Simulation summary

DFT (PBEsol) predicts that KMg4As3 in R-3m has a formation energy from the elements of -0.62 eV per atom. PET-OMAD-S (machine-learned potential) predicts that CuSr in Pm-3m, #221 has a formation energy from the elements of 0.10 eV per atom.